Calculated properties

When the vapor-phase protonolysis of Al(CH₃CH(CH₃)O)(CH₃)₂ with CH₃SH, yielding Al(CH₃S)(CH₃)₂ + CH₃CH(CH₃)OH is calculated with ωB97X-D3(BJ), the Al-S distance (new bond in the first product) is 2.18 Å, the Al-S Mayer bond order (new bond in the first product) is 1.20, the Hirshfeld charge on the Al in the first product is 0.52 e, the H-O distance (new bond in the second product) is 0.96 Å and the H-O Mayer bond order (new bond in the second product) is 0.98.